Calculated properties

amorphous InGaZnO4, O atom (bonded to 2 In, 1 Ga and 1 Zn; 3.34 Å from the defect) at interstitial H (charge +1; as a hydroxyl; nearest metals Zn at 2.5 Å, Zn at 2.5 Å, In at 2.6 Å, In at 2.8 Å and In at 3.1 Å) by DFT-r2SCAN (remark: such values missed their lab check; a learned potential made the glass; includes a lasting rearrangement of the glass) → ¹⁷O C_Q 1.82 MHz, asymmetry parameter η of the electric field gradient tensor 0.45
amorphous multicomponent oxide with In, Ga and Zn cations in a mole ratio of 1:3:2, O atom (bonded to 1 In and 3 Zn; to 1 In and 2 Ga without the defect; 3.92 Å from the defect) at interstitial H (charge -1; as a hydroxyl; nearest metals Zn at 2.3 Å, Ga at 2.4 Å, Ga at 2.4 Å, In at 2.8 Å and In at 3.2 Å) by HSE06 on r2SCAN geometries (remark: such values missed their lab check; a learned potential made the glass; metals trap two of the electrons, and in HSE06 such forms are almost never as stable as charge +1; includes a lasting rearrangement of the glass) → ¹⁷O C_Q -4.71 MHz
glassy In2O3, O atom (bonded to 4 In; 3.89 Å from the defect) at interstitial H (charge +1; as a hydroxyl; nearest metals In at 2.6 Å, In at 2.6 Å, In at 2.7 Å, In at 3.1 Å and In at 3.3 Å) by LAK on r2SCAN geometries (remark: such values missed their lab check; a learned potential made the glass) → ¹⁷O C_Q -1.75 MHz
amorphous multicomponent oxide with In, Ga and Zn cations in a mole ratio of 1:1:2, O atom (bonded to 1 In and 3 Zn; 3.35 Å from the defect) at an O vacancy holding two H (charge 0; as two H on metals; the missing O was bonded to 1 In, 1 Ga and 2 Zn; nearest metals In at 1.9 Å, Zn at 2.4 Å, Zn at 2.4 Å, Ga at 2.7 Å and Zn at 3.4 Å) by DFT-r2SCAN (remark: such values missed their lab check; a learned potential made the glass; includes a lasting rearrangement of the glass) → ¹⁷O C_Q -3.34 MHz, asymmetry parameter η of the electric field gradient tensor 0.59
amorphous In-Ga-Zn oxide (In:Ga:Zn = 2:1:1), O atom (bonded to 4 In; 2.73 Å from the defect) at an O vacancy (charge 0; the missing O was bonded to 3 In and 1 Zn; nearest metals Zn at 1.8 Å, In at 1.9 Å, In at 2.1 Å, In at 2.2 Å and In at 3.6 Å) by LAK on r2SCAN geometries (remark: such values missed their lab check; a learned potential made the glass; includes a lasting rearrangement of the glass) → ¹⁷O C_Q 3.95 MHz
amorphous Ga-Zn oxide (Ga:Zn = 1:1), O atom (bonded to 1 Ga and 3 Zn at 1.86 to 2.19 Å), defect-free, quenched sample 2 by r2SCAN with semicore states (remark: such values missed their lab check; a learned potential made the glass) → ¹⁷O C_Q 2.86 MHz
amorphous multicomponent oxide with In, Ga and Zn cations in a mole ratio of 5:1:6, O atom (of a hydroxyl; neighbours Zn at 2.05 Å (which has 4 O), Zn at 2.06 Å (5 O), In at 2.18 Å (6 O); H at 0.999 Å; 1.0 Å from the defect) at interstitial H (charge -1; as a hydroxyl; nearest metals Zn at 2.4 Å, Zn at 2.5 Å, Zn at 2.5 Å, Ga at 2.7 Å and In at 2.8 Å) by HSE06 on r2SCAN geometries (remark: such values missed their lab check; a learned potential made the glass; it may ionize in a larger cell; metals trap two of the electrons, and in HSE06 such forms are almost never as stable as charge +1; includes a lasting rearrangement of the glass) → ¹⁷O C_Q 4.07 MHz, asymmetry parameter η of the electric field gradient tensor 0.66
amorphous In-Ga oxide (In:Ga = 1:1), O atom (bonded to 2 In and 1 Ga; to 3 In and 1 Ga without the defect; 1.46 Å from the defect) at interstitial H (charge +1; as a hydroxyl; nearest metals Ga at 2.4 Å, In at 2.7 Å, Ga at 2.8 Å, In at 2.9 Å and In at 3.1 Å) by HSE06 on r2SCAN geometries (remark: such values missed their lab check; a learned potential made the glass; includes a lasting rearrangement of the glass) → ¹⁷O C_Q 2.68 MHz
amorphous multicomponent oxide with In, Ga and Zn cations in a mole ratio of 4:1:1, O atom (of a hydroxyl; neighbours In at 2.19 Å (which has 6 O), In at 2.20 Å (6 O); H at 0.983 Å; 0.98 Å from the defect) at interstitial H (charge +1; as a hydroxyl; nearest metals In at 2.4 Å, In at 2.8 Å, In at 2.8 Å, In at 2.9 Å and Ga at 3.0 Å) by DFT-r2SCAN (remark: such values missed their lab check; a learned potential made the glass; the sign means little, as η is near 1) → ¹⁷O C_Q 4.76 MHz, asymmetry parameter η of the electric field gradient tensor 0.93
amorphous multicomponent oxide with In, Ga and Zn cations in a mole ratio of 3:1:2, O atom (neighbours Zn at 2.02 Å (which has 4 O), Zn at 2.02 Å (4 O), In at 2.08 Å (5 O), In at 2.10 Å (5 O); 2.67 Å from the defect) at an O vacancy (charge +2; the missing O was bonded to 4 In; nearest metals In at 2.0 Å, In at 2.3 Å, In at 2.4 Å, In at 2.4 Å and Ga at 3.3 Å) by LAK on r2SCAN geometries (remark: such values missed their lab check; a learned potential made the glass; includes a lasting rearrangement of the glass; the sign means little, as η is near 1) → ¹⁷O C_Q -3.14 MHz, asymmetry parameter η of the electric field gradient tensor 0.97
amorphous Ga2O3, O atom (bonded to 3 Ga at 1.85 to 1.87 Å), defect-free, quenched sample 2 by LAK on r2SCAN geometries (remark: such values missed their lab check; a learned potential made the glass) → ¹⁷O C_Q 5.32 MHz
amorphous In-Ga oxide (In:Ga = 2:1), O atom (bonded to 3 In; 3.91 Å from the defect) at interstitial H (charge -1; as H on metal; nearest metals In at 1.8 Å, In at 2.2 Å, In at 2.5 Å, In at 3.0 Å and In at 3.2 Å) by LAK on r2SCAN geometries (remark: such values missed their lab check; a learned potential made the glass; usually not the lowest form at this charge; includes a lasting rearrangement of the glass) → ¹⁷O C_Q 3.84 MHz
amorphous multicomponent oxide with In, Ga and Zn cations in a mole ratio of 4:2:3, O atom (bonded to 1 In and 3 Zn; 3.93 Å from the defect) at interstitial H (charge -1; as a hydroxyl; nearest metals Ga at 2.2 Å, Zn at 2.2 Å, Ga at 2.5 Å, Zn at 2.6 Å and In at 3.1 Å) by LAK on r2SCAN geometries (remark: such values missed their lab check; a learned potential made the glass; metals trap two of the electrons, and in HSE06 such forms are almost never as stable as charge +1; includes a lasting rearrangement of the glass) → ¹⁷O C_Q 2.26 MHz
amorphous In-Zn mixed oxide with a molar In-to-Zn ratio of 1:2, O atom (bonded to 1 In and 2 Zn; 3.40 Å from the defect) at an O vacancy holding one H (charge +1; as H on metal; the missing O was bonded to 2 In and 2 Zn; nearest metals Zn at 2.0 Å, Zn at 2.1 Å, In at 2.1 Å, In at 2.4 Å and Zn at 3.4 Å) by HSE06 on r2SCAN geometries (remark: such values missed their lab check; a learned potential made the glass) → ¹⁷O C_Q 5.16 MHz
amorphous multicomponent oxide with In, Ga and Zn cations in a mole ratio of 2:3:1, O atom (bonded to 3 Ga; 2.69 Å from the defect) at an O vacancy holding one H (charge -1; as H on metal; the missing O was bonded to 1 In and 2 Ga; nearest metals Ga at 2.0 Å, In at 2.1 Å, Ga at 2.2 Å, Ga at 2.6 Å and Ga at 3.4 Å) by HSE06 on r2SCAN geometries (remark: such values missed their lab check; a learned potential made the glass; it may ionize in a larger cell; metals trap two of the electrons, and in HSE06 such forms are almost never as stable as charge +1) → ¹⁷O C_Q 5.37 MHz
amorphous In-Zn mixed oxide with a molar In-to-Zn ratio of 1:1, O atom (bonded to 2 In and 3 Zn; to 2 In and 2 Zn without the defect; 3.15 Å from the defect) at interstitial H (charge -1; as a hydroxyl; nearest metals Zn at 2.3 Å, In at 2.5 Å, In at 2.6 Å, In at 2.8 Å and In at 2.8 Å) by HSE06 on r2SCAN geometries (remark: such values missed their lab check; a learned potential made the glass; metals trap two of the electrons, and in HSE06 such forms are almost never as stable as charge +1; includes a lasting rearrangement of the glass) → ¹⁷O C_Q -2.73 MHz
amorphous In-Ga mixed oxide with a molar In-to-Ga ratio of 3:1, O atom (bonded to 3 In; 3.36 Å from the defect) at interstitial H (charge -1; as H on metal; nearest metals In at 1.9 Å, In at 2.0 Å, In at 3.2 Å, In at 3.4 Å and In at 3.5 Å) by LAK on r2SCAN geometries (remark: such values missed their lab check; a learned potential made the glass; usually not the lowest form at this charge) → ¹⁷O C_Q 4.69 MHz
amorphous In-Ga-Zn oxide (In:Ga:Zn = 5:1:3), O atom (bonded to 2 In and 2 Zn; 3.61 Å from the defect) at an O vacancy holding two H (charge +2; as one H on metal and a hydroxyl; the missing O was bonded to 3 In and 1 Zn; nearest metals In at 2.0 Å, In at 2.5 Å, In at 2.6 Å, Zn at 2.6 Å and In at 3.6 Å) by LAK on r2SCAN geometries (remark: such values missed their lab check; a learned potential made the glass) → ¹⁷O C_Q 2.43 MHz
amorphous multicomponent oxide with In, Ga and Zn cations in a mole ratio of 1:1:4, O atom (bonded to 1 Ga and 3 Zn; 3.28 Å from the defect) at an O vacancy (charge 0; the missing O was bonded to 1 In and 3 Zn; nearest metals Zn at 1.5 Å, Zn at 1.7 Å, Zn at 1.8 Å, In at 2.3 Å and Zn at 3.3 Å) by HSE06 on r2SCAN geometries (remark: such values missed their lab check; a learned potential made the glass) → ¹⁷O C_Q -3.03 MHz
amorphous In-Zn oxide (In:Zn = 5:1), O atom (bonded to 3 In at 2.03 to 2.07 Å), defect-free, quenched sample 2 by HSE06 on r2SCAN geometries (remark: such values missed their lab check; a learned potential made the glass) → ¹⁷O C_Q 5.68 MHz